compound  space group  system  theory  result  observed
orthorhombic hafnium tungsten silicide (HfWSi)  Pnma, No. 62  -  DFT-r2SCAN  density 13.17 g/cm³; energy above competing phases -35 meV/atom; cohesive energy 7.02 eV/atom; states at Fermi level 0.36 per eV per atom  -
Y2Mo3Si4  P21/c  -  DFT (LDA)  density 6.62 g/cm³; energy above competing phases -75 meV/atom; states at Fermi level 0.39 per eV per atom  -
barylite-1O (BaBe2Si2O7)  -  -  DFT-r2SCAN  density 4.01 g/cm³; energy above competing phases -39 meV/atom; cohesive energy 6.40 eV/atom  BaBe2Si2O7 (barylite, Pna21): density 4.046 g/cm³
monoclinic Cu2CdSiTe3S  Cm, No. 8  -  r²SCAN+rVV10  density 5.63 g/cm³; energy above competing phases 44 meV/atom; cohesive energy 3.41 eV/atom  -
orthorhombic titanium vanadium nitride (TiV2N3)  Immm, No. 71  -  DFT-r2SCAN  density 5.77 g/cm³; cohesive energy 6.23 eV/atom; states at Fermi level 0.331 per eV per atom  -
Th3P4-type U3As4  -  -  r²SCAN+rVV10  density 10.72 g/cm³; energy above competing phases -22 meV/atom; cohesive energy 5.37 eV/atom; states at Fermi level 0.45 per eV per atom  -
La3IrCd3  Fd-3m  -  DFT-r2SCAN  density 7.91 g/cm³; energy above competing phases -11 meV/atom; cohesive energy 3.71 eV/atom; states at Fermi level 0.67 per eV per atom  -
orthorhombic titanium tantalum molybdenum boride (Ti3Ta2MoB4)  Amm2, No. 38  -  DFT-r2SCAN  density 9.08 g/cm³; energy above competing phases 53 meV/atom; cohesive energy 6.74 eV/atom; states at Fermi level 0.53 per eV per atom  -
MnGe15Te8Se8  P1  -  DFT-r2SCAN  density 5.65 g/cm³; energy above competing phases 75 meV/atom; cohesive energy 3.24 eV/atom  -
orthorhombic La-Tc-Sn compound La5TcSn2  Pnma, No. 62  -  r²SCAN+rVV10  density 6.82 g/cm³; energy above competing phases -45 meV/atom; cohesive energy 4.96 eV/atom; states at Fermi level 0.67 per eV per atom  -
CoGaAl  Pnma  -  DFT-r2SCAN  density 5.87 g/cm³; energy above competing phases 95 meV/atom; cohesive energy 3.98 eV/atom; states at Fermi level 0.44 per eV per atom  -
hexagonal Ti-Au-Al compound TiAuAl  P6_3/mmc, No. 194  -  DFT-r2SCAN  density 9.19 g/cm³; energy above competing phases -34 meV/atom; cohesive energy 4.44 eV/atom; states at Fermi level 0.57 per eV per atom  -
cubic Ti8N8H  F-43m, No. 216  NM calculation  DFT-r2SCAN  density 5.33 g/cm³; cohesive energy 6.27 eV/atom; states at Fermi level 0.415 per eV per atom  -
MgIn2S4  Fd-3m  -  DFT-r2SCAN  density 4.03 g/cm³; energy above competing phases -10 meV/atom; cohesive energy 3.66 eV/atom  density 4.132 g/cm³ (spinel, X-ray density)
cubic gold antimonide (Au7Sb)  Fm-3m, No. 225  -  DFT-r2SCAN  density 16.84 g/cm³; energy above competing phases 90 meV/atom; cohesive energy 3.20 eV/atom; states at Fermi level 0.29 per eV per atom  -
Ta3Ni2  I4/mmm  -  DFT-r2SCAN  density 14.56 g/cm³; energy above competing phases 104 meV/atom; cohesive energy 6.80 eV/atom; states at Fermi level 0.69 per eV per atom  -
tetragonal Rh-Cu-Zn compound RhCu2Zn5  I4/mmm, No. 139  -  r²SCAN+rVV10  density 9.05 g/cm³; energy above competing phases 8 meV/atom; cohesive energy 3.06 eV/atom; states at Fermi level 0.26 per eV per atom  -
tetragonal Ti-Re-Au compound Ti3Re2Au  P4/mmm, No. 123  -  DFT-r2SCAN  density 12.64 g/cm³; energy above competing phases -10 meV/atom; cohesive energy 5.93 eV/atom; states at Fermi level 0.58 per eV per atom  -
LaPdZn11  C2/m  -  DFT-r2SCAN  density 7.76 g/cm³; energy above competing phases 40 meV/atom; cohesive energy 2.14 eV/atom; states at Fermi level 0.32 per eV per atom  -
orthorhombic V3CAs  Cmcm, No. 63  -  r²SCAN+rVV10  density 6.70 g/cm³; energy above competing phases 19 meV/atom; cohesive energy 5.74 eV/atom; states at Fermi level 0.65 per eV per atom  -
Cs24LaPr7Sb16O48  P-3m1  -  DFT-r2SCAN  density 5.20 g/cm³; energy above competing phases 0 meV/atom  -
monoclinic Ag8Cd4Ge3NbTe12Se4  Cm, No. 8  -  r²SCAN+rVV10  density 5.94 g/cm³; energy above competing phases 80 meV/atom; cohesive energy 3.02 eV/atom  -
monoclinic Li-Au-In compound Li2Au4In3  C2/m, No. 12  -  DFT-r2SCAN  density 11.44 g/cm³; energy above competing phases 72 meV/atom; cohesive energy 3.04 eV/atom; states at Fermi level 0.29 per eV per atom  -
orthorhombic lithium thiogallate  Pna2_1, No. 33  -  DFT-r2SCAN  density 2.91 g/cm³; energy above competing phases -103 meV/atom; cohesive energy 3.76 eV/atom  density 2.94 g/cm³ (calculated X-ray density)
rhombohedral ErSiO  R-3m, No. 166  -  DFT-r2SCAN  density 7.03 g/cm³; energy above competing phases -5 meV/atom  -
tetragonal Y5Te4Se  I4/m, No. 87  -  r²SCAN+rVV10  density 6.15 g/cm³; energy above competing phases 49 meV/atom; cohesive energy 5.08 eV/atom; states at Fermi level 0.43 per eV per atom  -
cubic lutetium cadmium selenide (Lu2CdSe4)  Fd-3m, No. 227  -  r²SCAN+rVV10  density 6.80 g/cm³; energy above competing phases -5 meV/atom; cohesive energy 4.75 eV/atom  density 6.7 g/cm³ (spinel)
tetragonal barium praseodymium zinc oxide (BaPr2ZnO5)  I4/mcm, No. 140  -  DFT-HSE06  density 6.95 g/cm³; energy above competing phases 4 meV/atom  -
Zn3WN4  Pmn21  no spin  DFT-r2SCAN  density 7.43 g/cm³; cohesive energy 4.36 eV/atom  -
triclinic lanthanum iron tin oxide (La17FeSn6O36)  P1, No. 1  -  DFT-r2SCAN  density 5.95 g/cm³; energy above competing phases 117 meV/atom; cohesive energy 6.26 eV/atom  -
orthorhombic Ca-Cu-In compound CaCuIn3  Pnma, No. 62  -  DFT-r2SCAN  density 6.47 g/cm³; energy above competing phases 43 meV/atom; cohesive energy 2.97 eV/atom; states at Fermi level 0.31 per eV per atom  -
chalcopyrite AGSe  -  -  DFT-r2SCAN  density 5.60 g/cm³; energy above competing phases -40 meV/atom; cohesive energy 3.23 eV/atom  density 5.84 g/cm³ (chalcopyrite, X-ray), cohesive energy 3.651 eV per atom (mass spectrometry)